[ωB97M-V//ωB97X-D3(BJ)] gas-phase EI fragmentation pathway Rh(PF₃)₃ + e⁻ → [Rh(PF₃)₂]⁺ + PF₃ + 2e⁻ (remark: not checked against measurements): thermochemical threshold energy at 0 K = 8.78 eV
[r²SCAN-D4//ωB97X-D3(BJ)] gas-phase electron-impact dissociative ionization e + TaF₃(OH) → TaF₂(OH)⁺ + F + 2e (remark: not checked against measurements): thermochemical threshold energy at 0 K = 13.31 eV